Interstitial Ru in monoclinic HfO2 in P21/c (charge +3, spin 1/2, about Ci symmetry, nucleus: Ru with 6 O at 1.98 to 2.18 Å and 2 Hf at 2.58 Å, part of the defect and with the most spin) was studied in PBEsol on HSE06 geometries (remark: transition-metal guests' couplings missed their lab check; the orbital term is left out, and may be large), where its isotropic hyperfine coupling constant a_iso for ruthenium-101 equals 53.2 MHz and its axial component b of the ¹⁰¹Ru hyperfine tensor (A∥ = A_iso + 2b) equals 32.9 MHz.